Calculated properties

Calculations on interstitial H in Sr3Ag2Ga9 (Immm) with r2SCAN yield a binding energy of a single interstitial H atom of -0.24 eV, a ΔV_rel(H_i) of 5.3 Å^3 and a change in total magnetic moment of the cell on adding one H atom of 0.00 μ_B.

With r2SCAN, we obtain for H_i in orthorhombic ordered In0.5Ga0.5N (Pmc2_1, no. 26) (remark: may include the filling of a band) a binding energy of a single interstitial H atom of -1.46 eV.

With r2SCAN, we obtain for H_i in tetragonal Ir9Zn5GaSi3 (P4mm, no. 99) a binding energy of a single interstitial H atom of -0.70 eV, a ΔV_rel(H_i) of 4.4 Å^3 and a change in total magnetic moment of the cell on adding one H atom of 0.00 μ_B.

With r2SCAN, we obtain for H_i in monoclinic La3SmNi4 (Pm, no. 6) (remark: 4f moments left out) a binding energy of a single interstitial H atom of 0.60 eV, a ΔV_rel(H_i) of 1.7 Å^3 and a change in total magnetic moment of the cell on adding one H atom of 0.00 μ_B.

With r2SCAN, we obtain for H_i in orthorhombic Ru5Si3 (Pbam, no. 55) a binding energy of a single interstitial H atom of -0.42 eV, a ΔV_rel(H_i) of 3.9 Å^3 and a change in total magnetic moment of the cell on adding one H atom of 0.00 μ_B.

With SCAN, we obtain for H_i in YAP (YAlO3) (remark: in a cell of 20 atoms) a binding energy of a single interstitial H atom of -3.53 eV and a ΔV_rel(H_i) of 3.8 Å^3.

With r2SCAN+rVV10, we obtain for interstitial H in BaSrBi6 (Fm-3m) a binding energy of a single interstitial H atom of -0.70 eV, a ΔV_rel(H_i) of 8.5 Å^3 and a change in total magnetic moment of the cell on adding one H atom of 0.00 μ_B.

Calculations on interstitial H in LiCa6Cu22 (Fm-3m) with r2SCAN (remark: in a cell of 29 atoms) yield a binding energy of a single interstitial H atom of 1.01 eV and a ΔV_rel(H_i) of -6.4 Å^3.

Calculations on H_i in monoclinic NiPt3Si4 (P2_1/m, no. 11) with PBEsol yield a binding energy of a single interstitial H atom of -1.05 eV, a ΔV_rel(H_i) of 3.9 Å^3 and a change in total magnetic moment of the cell on adding one H atom of 0.00 μ_B.

Calculations on H_i in trigonal Pt2Ga2Al (P-3m1, no. 164) with r2SCAN yield a binding energy of a single interstitial H atom of -0.89 eV, a ΔV_rel(H_i) of 4.0 Å^3 and a change in total magnetic moment of the cell on adding one H atom of 0.00 μ_B.

Calculations on H_i in cubic NiP2 (Pa-3, no. 205) with r2SCAN yield a binding energy of a single interstitial H atom of -0.99 eV, a ΔV_rel(H_i) of 6.1 Å^3 and a change in total magnetic moment of the cell on adding one H atom of 0.00 μ_B.

With r2SCAN, we obtain for interstitial H in FeNi24Ga4Si3 (Pm-3m) a binding energy of a single interstitial H atom of 0.15 eV, a ΔV_rel(H_i) of 2.0 Å^3, a change in total magnetic moment of the cell on adding one H atom of -1.03 μ_B and a loss of net moment upon insertion of a single hydrogen atom of 1.03 μ_B.

With r2SCAN, we obtain for H_i in half-Heusler LiMgSb a binding energy of a single interstitial H atom of -1.67 eV, a ΔV_rel(H_i) of 3.5 Å^3 and a change in total magnetic moment of the cell on adding one H atom of 0.96 μ_B.

With r2SCAN, we obtain for H_i in orthorhombic Y3Pt2Ga9 (Immm, no. 71) a binding energy of a single interstitial H atom of -0.07 eV, a ΔV_rel(H_i) of 6.4 Å^3 and a change in total magnetic moment of the cell on adding one H atom of 0.00 μ_B.

Calculations on H_i in hexagonal Er6Pd2Pt (P-62m, no. 189) with BEEF-vdW (remark: 4f moments left out) yield a binding energy of a single interstitial H atom of 0.51 eV, a ΔV_rel(H_i) of 2.0 Å^3 and a change in total magnetic moment of the cell on adding one H atom of 0.00 μ_B.

Calculations on interstitial H in NiPd5 (Cmmm) with r2SCAN yield a binding energy of a single interstitial H atom of 0.01 eV, a ΔV_rel(H_i) of 2.9 Å^3, a change in total magnetic moment of the cell on adding one H atom of -0.61 μ_B and a loss of net moment upon insertion of a single hydrogen atom of 0.61 μ_B.

Calculations on H_i in orthorhombic Ti2TaN3 (Immm, no. 71) with r2SCAN yield a binding energy of a single interstitial H atom of -2.16 eV, a ΔV_rel(H_i) of 2.6 Å^3 and a change in total magnetic moment of the cell on adding one H atom of 0.00 μ_B.

Calculations on interstitial H in Mg3InTe4 (Pm-3m) with r2SCAN (remark: in a cell of 8 atoms) yield a binding energy of a single interstitial H atom of -0.31 eV and a ΔV_rel(H_i) of 57.6 Å^3.

Calculations on H_i in orthorhombic Mg4Co7Ge (Amm2, no. 38) with r2SCAN yield a binding energy of a single interstitial H atom of -0.06 eV, a ΔV_rel(H_i) of 2.1 Å^3, a change in total magnetic moment of the cell on adding one H atom of -0.63 μ_B and a loss of net moment upon insertion of a single hydrogen atom of 0.63 μ_B.

Calculations on H_i in rhombohedral Ca6Mg21Si2 (R3m, no. 160) with r2SCAN yield a binding energy of a single interstitial H atom of 0.67 eV, a ΔV_rel(H_i) of -7.6 Å^3 and a change in total magnetic moment of the cell on adding one H atom of 0.00 μ_B.